crystal; symmetry; functional; electronic permittivity; experimental value
Sr(N3)2; Fddd; r2SCAN0; 2.73; -
rock-salt CsF; Fm-3m; HSE06+D3; 2.26; electronic permittivity 2.2